Computed values

| Formula | Space group | System | Functional | Substitution energy E_sub [eV] |
|---|---|---|---|---|
| ZnRhHf4 | P4/mmm | Ti(Hf) defect (13-fold site), site fraction 1/16 | HSE | 0.2 |